Relaxed structures from a DFT study of Ta on Si's site at the C core of the Frank partial of vacancy type in SiC (P63mc)

They can include metastable forms and reference structures, such as a clean host or a free molecule. Learned potentials proposed many of the starting structures, and made any amorphous part.

The defect in the dipole's cell (C360Si359Ta, net moment 1 μB), relaxed in r2SCAN:
720
Lattice="15.9459 -19.0004 0.0069 16.0182 19.0004 0.1043 0 0 12.3107" pbc="T T T"
C 15.938 -9.073 0.032
Si 19.475 -8.431 0.047
Si 10.675 -5.588 0.029
C 21.253 -8.994 0.05
C 14.2 -6.49 0.053
C 19.483 -6.545 0.069
Si 15.987 -5.929 0.068
Si 21.238 -5.861 0.072
C 16.034 -4.06 0.102
C 21.254 -3.999 0.09
C 10.733 -3.723 0.09
Si 17.799 -3.436 0.104
Si 12.568 -3.341 0.111
C 17.872 -1.565 0.137
Si 21.356 -0.907 0.133
C 8.984 2.862 0.111
C 19.489 3.419 0.14
Si 10.733 3.748 0.148
Si 21.251 3.977 0.13
Si 16.032 4.055 0.143
C 10.687 5.605 0.111
Si 7.115 5.753 0.063
C 21.276 5.845 0.101
C 16.009 5.93 0.117
Si 12.458 6.377 0.114
Si 17.772 6.567 0.109
C 7.127 7.657 0.062
C 12.468 8.254 0.094
C 17.768 8.462 0.089
Si 10.661 8.685 0.085
Si 15.992 9.077 0.089
C 10.664 10.565 0.066
C 12.692 -1.514 0.182
Si 10.986 -0.872 0.237
Si 16.135 -0.934 0.151
C 16.119 0.929 0.177
C 21.258 0.917 0.244
Si 14.389 1.55 0.198
Si 19.534 1.547 0.188
C 14.291 3.409 0.154
C 11.039 0.915 0.286
Si 9.221 1.022 0.387
Si 6.334 0.242 1.227
C 4.484 -0.354 1.345
C 8.004 -3.324 1.427
C 2.626 -2.901 1.448
Si 4.449 -2.304 1.424
Si 0.78 0.327 1.433
C 25.275 0.461 1.426
C 16.779 -16.75 1.473
C 18.615 -14.196 1.519
C 13.234 -14.037 1.507
Si 15.029 -13.487 1.516
Si 20.401 -13.51 1.545
C 15.043 -11.569 1.544
C 9.732 -11.103 1.524
Si 13.287 -10.825 1.539
C 7.946 -8.397 1.509
Si 11.52 -8.156 1.545
C 6.169 -5.678 1.48
Si 7.975 -5.238 1.472
Si 27.185 0.527 1.519
C 6.342 2.289 1.472
Si 2.655 2.884 1.47
C 20.4 -11.584 1.572
Si 18.607 -10.992 1.56
C 18.6 -9.094 1.58
C 13.27 -8.932 1.558
C 23.926 -8.745 1.6
Si 16.832 -8.455 1.577
Si 22.12 -8.301 1.594
C 16.847 -6.567 1.603
C 22.119 -6.436 1.608
C 11.528 -6.272 1.566
Si 18.614 -5.934 1.611
Si 13.348 -5.836 1.596
Si 23.867 -5.706 1.602
C 18.648 -4.064 1.637
C 13.407 -3.986 1.643
C 23.844 -3.889 1.602
Si 15.191 -3.418 1.648
Si 20.4 -3.401 1.635
Si 9.827 -3.016 1.621
Si 25.493 -2.965 1.597
C 29.11 -2.933 1.577
Si 24.225 -1.088 1.561
C 30.894 -0.305 1.551
C 27.369 2.521 1.576
Si 29.183 3.025 1.584
Si 8.036 3.311 1.625
Si 23.879 3.788 1.586
C 8.027 5.219 1.613
C 23.933 5.641 1.598
Si 25.754 5.995 1.61
Si 9.777 6.1 1.642
Si 20.417 6.499 1.639
C 9.797 7.982 1.626
Si 7.983 8.379 1.603
C 15.123 8.423 1.631
C 20.417 8.386 1.622
Si 23.994 8.71 1.615
Si 13.33 8.943 1.629
Si 18.656 9.072 1.624
C 13.32 10.842 1.609
C 18.643 10.974 1.607
Si 11.511 11.303 1.603
Si 22.205 11.405 1.605
Si 16.858 11.632 1.605
C 11.497 13.217 1.593
C 16.843 13.555 1.586
Si 13.216 14.091 1.586
Si 18.637 14.172 1.58
Si 14.967 16.757 1.564
C 15.277 -1.554 1.689
C 20.489 -1.544 1.668
Si 13.553 -0.915 1.718
Si 18.733 -0.935 1.678
C 13.563 0.926 1.746
C 18.685 0.927 1.721
Si 16.956 1.561 1.713
C 11.676 3.32 1.698
C 16.892 3.438 1.684
C 22.093 3.354 1.672
Si 13.41 3.99 1.689
Si 18.643 4.051 1.676
C 13.37 5.841 1.657
C 18.64 5.929 1.65
Si 15.126 6.536 1.652
C 9.95 -1.183 1.802
Si 11.827 1.507 1.8
Si 22.178 1.498 1.813
C 8.76 -0.07 2.033
C 7.279 -0.559 2.595
Si 7.176 -2.507 2.903
Si 3.553 0.313 2.918
Si 24.467 1.265 2.925
C 14.04 -16.691 3.014
Si 15.866 -16.096 3.018
C 15.912 -14.17 3.049
Si 8.85 -7.86 3.046
C 8.836 -5.955 3.026
Si 5.312 -4.952 3.01
C 5.344 -3.002 2.969
C 1.714 -0.322 2.959
C 3.58 2.242 2.998
Si 5.395 2.917 3.021
Si 17.708 -13.551 3.061
Si 12.381 -13.3 3.051
C 17.717 -11.633 3.092
C 12.385 -11.384 3.074
Si 15.942 -10.968 3.088
Si 21.264 -10.878 3.118
Si 10.638 -10.577 3.065
C 15.938 -9.073 3.109
C 21.254 -8.993 3.128
C 10.603 -8.682 3.076
Si 14.182 -8.368 3.103
Si 19.475 -8.431 3.125
Si 24.8 -8.036 3.141
C 14.201 -6.49 3.131
C 19.483 -6.545 3.147
C 24.802 -6.167 3.14
Si 15.988 -5.929 3.145
Si 21.239 -5.861 3.15
Si 10.667 -5.579 3.101
Si 26.521 -5.259 3.138
Si 22.993 -3.31 3.141
C 26.493 -3.333 3.134
Si 28.157 -2.327 3.113
C 23.154 -1.419 3.124
C 28.069 -0.271 3.072
Si 29.955 0.355 3.09
C 24.703 3.094 3.108
Si 26.541 3.319 3.123
C 5.379 4.877 3.075
C 26.603 5.247 3.146
Si 7.115 5.752 3.138
Si 23.075 6.318 3.146
C 7.127 7.657 3.139
C 10.664 10.565 3.143
C 21.305 10.843 3.146
C 15.975 10.981 3.147
Si 14.174 11.554 3.144
Si 19.539 11.582 3.142
C 14.148 13.495 3.128
C 19.53 13.506 3.122
Si 15.927 14.188 3.122
C 15.902 16.117 3.103
Si 17.719 16.753 3.088
C 16.035 -4.06 3.18
C 21.254 -3.999 3.167
C 10.712 -3.712 3.153
Si 17.8 -3.436 3.182
Si 12.555 -3.338 3.182
C 17.872 -1.565 3.215
Si 16.135 -0.934 3.228
Si 21.356 -0.907 3.21
C 8.985 2.865 3.189
C 14.291 3.41 3.232
C 19.489 3.419 3.217
Si 10.733 3.748 3.225
Si 21.251 3.977 3.208
Si 16.032 4.055 3.22
C 10.687 5.605 3.189
C 21.275 5.844 3.179
C 16.009 5.93 3.194
Si 12.458 6.377 3.192
Si 17.772 6.567 3.186
C 23.076 8.196 3.151
C 12.468 8.254 3.172
C 17.768 8.462 3.166
Si 10.661 8.685 3.162
Si 21.322 8.947 3.157
Si 15.992 9.077 3.166
C 12.689 -1.512 3.259
Si 10.982 -0.87 3.312
C 16.119 0.93 3.254
C 21.258 0.917 3.321
Si 19.534 1.547 3.266
Si 14.388 1.55 3.274
C 11.038 0.918 3.365
Si 9.22 1.027 3.462
Si 6.341 0.247 4.291
C 4.485 -0.351 4.421
C 16.778 -16.75 4.549
Si 7.971 -5.233 4.544
C 7.997 -3.317 4.486
C 2.623 -2.9 4.524
Si 4.443 -2.3 4.488
Si 0.778 0.328 4.508
C 25.275 0.462 4.504
C 6.341 2.296 4.55
Si 2.653 2.886 4.544
C 18.614 -14.194 4.595
C 13.234 -14.037 4.584
Si 15.029 -13.487 4.593
Si 20.399 -13.505 4.618
C 15.043 -11.569 4.621
C 20.4 -11.581 4.647
C 9.731 -11.102 4.601
Si 18.606 -10.991 4.637
Si 13.287 -10.825 4.617
C 13.269 -8.931 4.635
C 7.945 -8.395 4.582
Si 11.519 -8.154 4.619
C 11.525 -6.269 4.638
C 6.167 -5.677 4.557
Si 24.225 -1.088 4.639
C 30.893 -0.305 4.628
Si 27.185 0.527 4.597
Si 14.966 16.757 4.639
C 18.599 -9.093 4.657
C 23.926 -8.745 4.678
Si 16.832 -8.455 4.655
Si 22.12 -8.301 4.672
C 16.847 -6.567 4.681
C 22.119 -6.436 4.686
Si 18.614 -5.934 4.689
Si 13.346 -5.835 4.67
Si 23.867 -5.706 4.68
C 18.649 -4.064 4.715
C 13.401 -3.985 4.715
C 23.845 -3.889 4.68
Si 15.189 -3.418 4.723
Si 20.4 -3.401 4.713
Si 9.819 -3.011 4.689
Si 25.493 -2.965 4.675
C 29.11 -2.933 4.655
C 20.489 -1.544 4.745
C 27.369 2.52 4.654
Si 29.184 3.025 4.662
Si 8.035 3.317 4.7
C 22.093 3.354 4.749
Si 23.879 3.787 4.664
C 8.026 5.223 4.69
C 23.933 5.641 4.676
C 13.37 5.841 4.735
C 18.64 5.929 4.728
Si 25.754 5.995 4.687
Si 9.777 6.102 4.719
Si 15.126 6.536 4.73
Si 20.417 6.499 4.716
C 9.797 7.983 4.703
Si 7.983 8.379 4.68
C 15.123 8.423 4.709
C 20.417 8.386 4.698
Si 23.994 8.711 4.69
Si 13.33 8.943 4.706
Si 18.656 9.072 4.701
C 13.32 10.843 4.686
C 18.643 10.974 4.685
Si 11.511 11.303 4.68
Si 22.204 11.406 4.682
Si 16.858 11.632 4.682
C 11.497 13.217 4.67
C 16.842 13.555 4.664
Si 13.216 14.091 4.664
Si 18.636 14.172 4.655
C 15.275 -1.554 4.767
Si 13.551 -0.915 4.795
Si 18.733 -0.935 4.756
C 13.565 0.925 4.824
C 18.684 0.927 4.799
Si 16.955 1.561 4.791
C 11.677 3.32 4.777
C 16.892 3.438 4.762
Si 13.41 3.991 4.767
Si 18.642 4.051 4.753
C 9.944 -1.179 4.881
Si 11.83 1.506 4.877
Si 22.178 1.498 4.89
C 8.76 -0.06 5.113
C 7.277 -0.541 5.678
Si 7.156 -2.486 5.942
C 5.338 -2.999 6.043
C 1.712 -0.321 6.035
Si 3.548 0.319 5.988
Si 24.467 1.265 6.003
C 14.041 -16.691 6.092
Si 15.867 -16.096 6.095
C 15.913 -14.17 6.127
Si 17.709 -13.551 6.139
Si 12.381 -13.3 6.128
Si 10.639 -10.578 6.142
Si 8.853 -7.87 6.118
C 8.841 -5.968 6.094
Si 5.311 -4.955 6.084
C 3.578 2.248 6.072
Si 5.386 2.94 6.087
C 5.375 4.889 6.147
C 17.718 -11.633 6.17
C 12.386 -11.385 6.152
Si 15.942 -10.968 6.165
Si 21.264 -10.879 6.196
C 15.938 -9.073 6.187
C 21.253 -8.994 6.205
C 10.605 -8.684 6.152
Si 14.182 -8.368 6.18
Si 19.475 -8.431 6.203
Si 24.799 -8.036 6.218
C 14.2 -6.489 6.206
C 19.483 -6.545 6.225
C 24.801 -6.167 6.218
Si 15.987 -5.929 6.222
Si 21.239 -5.861 6.227
Si 10.67 -5.585 6.175
Si 26.521 -5.259 6.216
C 21.254 -3.999 6.245
C 10.715 -3.715 6.222
Si 22.993 -3.31 6.218
C 26.493 -3.333 6.212
Si 28.157 -2.327 6.191
C 23.154 -1.419 6.201
C 28.069 -0.271 6.15
Si 29.955 0.355 6.168
C 24.703 3.094 6.186
Si 26.541 3.319 6.201
C 26.604 5.247 6.223
Si 7.114 5.756 6.215
Si 23.075 6.318 6.223
C 7.127 7.659 6.216
C 23.077 8.198 6.228
C 12.469 8.255 6.249
C 17.768 8.462 6.243
Si 10.661 8.686 6.24
Si 21.321 8.944 6.233
Si 15.992 9.077 6.244
C 10.664 10.565 6.221
C 21.304 10.84 6.221
C 15.975 10.981 6.225
Si 14.174 11.554 6.222
Si 19.538 11.58 6.22
C 14.149 13.495 6.205
C 19.53 13.506 6.2
Si 15.927 14.188 6.199
C 15.901 16.118 6.18
Si 17.715 16.755 6.16
C 16.033 -4.06 6.256
Si 17.799 -3.436 6.259
Si 12.56 -3.339 6.258
C 17.872 -1.565 6.292
C 12.686 -1.513 6.338
Si 16.135 -0.934 6.305
Si 21.356 -0.907 6.288
C 16.119 0.93 6.332
Si 19.533 1.547 6.343
C 8.987 2.876 6.265
C 14.291 3.41 6.31
C 19.489 3.42 6.295
Si 10.735 3.754 6.302
Si 21.251 3.977 6.285
Si 16.032 4.055 6.298
C 10.688 5.608 6.266
C 21.276 5.845 6.256
C 16.009 5.93 6.272
Si 12.459 6.378 6.269
Si 17.772 6.567 6.264
Si 10.977 -0.872 6.387
C 11.045 0.915 6.444
C 21.258 0.917 6.399
Si 14.389 1.55 6.352
Si 9.234 1.046 6.53
Si 6.314 0.324 7.345
C 8.02 -3.375 7.514
Si 4.427 -2.286 7.547
C 4.481 -0.339 7.495
C 16.78 -16.75 7.628
C 6.169 -5.688 7.631
Si 7.981 -5.283 7.615
C 2.619 -2.897 7.599
Si 0.78 0.328 7.586
C 25.275 0.461 7.581
C 6.328 2.331 7.611
Si 2.654 2.886 7.622
C 18.615 -14.195 7.674
C 13.234 -14.037 7.662
Si 15.029 -13.487 7.671
Si 20.4 -13.507 7.698
C 15.044 -11.569 7.699
C 20.401 -11.582 7.727
C 9.732 -11.103 7.678
Si 18.607 -10.991 7.716
Si 13.287 -10.825 7.694
C 18.599 -9.094 7.735
C 13.269 -8.932 7.712
Si 16.832 -8.455 7.732
C 7.948 -8.396 7.66
Si 22.119 -8.301 7.75
Si 11.519 -8.156 7.697
C 11.525 -6.271 7.715
Si 13.347 -5.836 7.748
C 29.111 -2.933 7.733
Si 24.225 -1.088 7.716
C 30.895 -0.305 7.707
Si 27.185 0.528 7.674
C 27.369 2.521 7.732
Si 29.184 3.025 7.74
Si 23.879 3.788 7.741
C 11.497 13.217 7.748
C 16.844 13.556 7.742
Si 13.216 14.092 7.742
Si 18.637 14.171 7.732
Si 14.967 16.757 7.718
C 23.925 -8.745 7.756
C 16.846 -6.567 7.758
C 22.119 -6.436 7.764
Si 18.613 -5.934 7.766
Si 23.867 -5.706 7.758
C 18.648 -4.064 7.792
C 13.402 -3.986 7.792
C 23.845 -3.889 7.757
Si 15.189 -3.418 7.8
Si 20.4 -3.401 7.791
Si 9.85 -3.028 7.766
Si 25.493 -2.965 7.753
C 15.276 -1.554 7.843
C 20.489 -1.544 7.823
Si 18.733 -0.935 7.833
Si 8.034 3.323 7.776
C 16.892 3.438 7.839
C 22.093 3.354 7.827
Si 13.41 3.991 7.844
Si 18.643 4.051 7.831
C 8.026 5.226 7.767
C 23.934 5.642 7.753
C 13.37 5.842 7.813
C 18.64 5.929 7.805
Si 25.754 5.995 7.765
Si 9.777 6.104 7.797
Si 15.126 6.536 7.807
Si 20.417 6.498 7.793
C 9.797 7.984 7.781
Si 7.982 8.38 7.758
C 15.123 8.423 7.787
C 20.417 8.385 7.776
Si 23.995 8.709 7.768
Si 13.33 8.944 7.784
Si 18.656 9.07 7.778
C 13.32 10.843 7.764
C 18.642 10.973 7.762
Si 11.511 11.303 7.758
Si 22.202 11.394 7.757
Si 16.858 11.631 7.76
Si 13.553 -0.915 7.872
C 13.565 0.926 7.902
C 18.684 0.927 7.876
Si 16.955 1.561 7.868
C 11.676 3.322 7.854
C 9.928 -1.183 7.968
Si 11.831 1.509 7.957
Si 22.178 1.498 7.968
C 8.771 0.001 8.169
C 7.271 -0.348 8.748
C 5.289 -3.021 9.119
Ta 7.23 -2.422 9.103
C 1.716 -0.321 9.115
Si 3.552 0.32 9.074
Si 24.467 1.265 9.081
C 14.041 -16.691 9.169
Si 15.867 -16.096 9.174
C 15.913 -14.171 9.205
Si 17.709 -13.551 9.217
Si 12.381 -13.301 9.206
C 17.718 -11.634 9.248
C 12.386 -11.385 9.229
Si 15.943 -10.968 9.243
Si 10.639 -10.579 9.221
C 10.606 -8.684 9.23
Si 8.855 -7.871 9.2
C 8.843 -5.968 9.181
Si 5.315 -4.993 9.166
C 28.07 -0.271 9.228
Si 29.956 0.355 9.246
C 3.581 2.247 9.153
Si 5.39 2.932 9.174
C 5.379 4.882 9.231
Si 17.719 16.756 9.244
Si 21.264 -10.879 9.275
C 15.938 -9.073 9.264
C 21.253 -8.994 9.283
Si 14.182 -8.368 9.258
Si 19.475 -8.431 9.28
Si 24.799 -8.036 9.296
C 14.199 -6.49 9.284
C 19.483 -6.545 9.302
C 24.801 -6.167 9.296
Si 15.987 -5.93 9.3
Si 21.238 -5.861 9.305
Si 10.674 -5.588 9.255
Si 26.521 -5.259 9.294
C 16.033 -4.06 9.334
C 21.254 -3.999 9.323
C 10.719 -3.719 9.309
Si 17.799 -3.436 9.336
Si 12.563 -3.341 9.337
Si 22.993 -3.31 9.296
C 26.493 -3.333 9.289
Si 28.157 -2.327 9.269
C 23.154 -1.419 9.279
C 8.982 2.874 9.346
C 24.703 3.094 9.264
Si 26.541 3.319 9.278
C 26.604 5.247 9.301
C 10.687 5.608 9.344
Si 7.115 5.755 9.295
C 21.276 5.845 9.334
C 16.009 5.93 9.35
Si 23.076 6.318 9.301
Si 12.459 6.378 9.347
Si 17.772 6.567 9.342
C 7.127 7.658 9.295
C 23.077 8.197 9.306
C 12.468 8.255 9.327
C 17.768 8.462 9.321
Si 10.661 8.686 9.318
Si 21.322 8.943 9.312
Si 15.992 9.077 9.322
C 10.664 10.565 9.299
C 21.305 10.839 9.301
C 15.975 10.982 9.303
Si 14.174 11.554 9.3
Si 19.536 11.573 9.298
C 14.149 13.495 9.283
C 19.529 13.5 9.278
Si 15.927 14.189 9.278
C 15.904 16.118 9.259
C 17.872 -1.565 9.369
C 12.69 -1.514 9.413
Si 16.135 -0.934 9.383
Si 21.356 -0.907 9.366
C 16.119 0.929 9.41
Si 19.534 1.547 9.421
Si 14.389 1.55 9.43
C 14.291 3.41 9.388
C 19.489 3.42 9.373
Si 10.734 3.753 9.381
Si 21.251 3.977 9.363
Si 16.032 4.055 9.376
Si 10.984 -0.871 9.47
C 11.046 0.916 9.523
C 21.258 0.917 9.477
Si 9.233 1.045 9.623
Si 6.342 0.305 10.463
C 4.492 -0.342 10.577
C 16.78 -16.75 10.706
C 13.234 -14.037 10.74
Si 15.029 -13.488 10.749
C 7.949 -8.396 10.741
C 6.174 -5.686 10.715
Si 7.993 -5.284 10.722
C 8.062 -3.397 10.742
C 2.622 -2.899 10.684
Si 4.433 -2.29 10.676
Si 0.78 0.328 10.666
C 25.275 0.462 10.659
C 6.338 2.308 10.712
Si 2.655 2.885 10.703
C 18.615 -14.195 10.752
Si 20.401 -13.509 10.779
C 15.044 -11.569 10.777
C 20.401 -11.584 10.805
C 9.733 -11.103 10.756
Si 18.607 -10.992 10.794
Si 13.287 -10.825 10.772
C 18.599 -9.094 10.813
C 13.27 -8.932 10.79
C 23.926 -8.745 10.833
Si 16.832 -8.455 10.81
Si 22.12 -8.301 10.827
Si 11.52 -8.157 10.777
C 16.846 -6.567 10.836
C 22.119 -6.436 10.841
C 11.526 -6.272 10.796
Si 18.613 -5.934 10.844
Si 13.347 -5.836 10.827
Si 23.867 -5.706 10.835
C 23.844 -3.889 10.835
Si 25.493 -2.965 10.83
C 29.111 -2.933 10.81
Si 24.225 -1.088 10.794
C 30.895 -0.305 10.784
Si 27.185 0.528 10.752
C 27.369 2.521 10.809
Si 29.184 3.025 10.818
Si 23.879 3.788 10.819
C 8.026 5.224 10.847
C 23.934 5.641 10.831
Si 25.754 5.995 10.843
Si 7.982 8.379 10.837
Si 23.995 8.709 10.847
C 13.32 10.843 10.842
C 18.642 10.973 10.841
Si 11.511 11.303 10.836
Si 22.204 11.396 10.84
Si 16.858 11.631 10.838
C 11.497 13.217 10.826
C 16.844 13.556 10.82
Si 13.216 14.092 10.82
Si 18.637 14.171 10.815
Si 14.968 16.757 10.797
C 18.648 -4.064 10.869
C 13.404 -3.986 10.872
Si 15.19 -3.418 10.879
Si 20.4 -3.401 10.868
Si 9.865 -3.036 10.879
C 15.277 -1.555 10.921
C 20.489 -1.544 10.901
Si 18.733 -0.935 10.911
Si 16.956 1.561 10.946
Si 8.036 3.321 10.861
C 11.676 3.321 10.931
C 16.892 3.438 10.917
C 22.093 3.354 10.905
Si 13.41 3.991 10.922
Si 18.643 4.051 10.909
C 13.37 5.842 10.89
C 18.64 5.929 10.883
Si 9.777 6.103 10.875
Si 15.126 6.536 10.885
Si 20.417 6.498 10.872
C 9.797 7.984 10.859
C 15.123 8.423 10.865
C 20.418 8.385 10.855
Si 13.33 8.943 10.862
Si 18.656 9.07 10.857
C 9.954 -1.194 11.034
Si 13.553 -0.916 10.951
C 13.566 0.925 10.981
C 18.685 0.927 10.954
Si 11.832 1.508 11.036
Si 22.178 1.498 11.046
C 8.77 -0.079 11.262
C 7.294 -0.576 11.794
C 14.041 -16.691 12.247
Si 5.314 -4.957 12.246
C 5.349 -3.003 12.205
Si 7.185 -2.518 12.172
C 1.715 -0.322 12.193
Si 3.553 0.317 12.155
Si 24.467 1.265 12.158
C 3.58 2.244 12.233
Si 15.867 -16.096 12.251
C 15.913 -14.171 12.283
Si 17.709 -13.552 12.295
Si 12.381 -13.301 12.284
C 17.717 -11.634 12.325
C 12.386 -11.385 12.307
Si 15.942 -10.968 12.321
Si 10.639 -10.579 12.299
C 10.606 -8.686 12.31
Si 14.182 -8.368 12.337
Si 8.855 -7.873 12.285
C 8.847 -5.977 12.272
Si 28.157 -2.327 12.346
C 28.069 -0.271 12.305
Si 29.956 0.355 12.324
Si 5.392 2.925 12.26
C 24.703 3.094 12.341
C 5.379 4.879 12.311
C 15.902 16.118 12.337
Si 17.718 16.754 12.327
Si 21.264 -10.879 12.353
Si 24.8 -8.036 12.374
C 24.802 -6.167 12.373
Si 26.521 -5.259 12.371
Si 22.993 -3.31 12.374
C 26.493 -3.333 12.367
C 23.154 -1.419 12.357
Si 26.541 3.319 12.356
C 26.604 5.247 12.379
Si 23.076 6.318 12.379
C 23.077 8.197 12.385
Si 21.322 8.945 12.391
C 21.305 10.84 12.38
C 15.975 10.981 12.381
Si 14.174 11.554 12.377
Si 19.539 11.58 12.376
C 14.149 13.495 12.361
C 19.531 13.505 12.355
Si 15.927 14.188 12.356
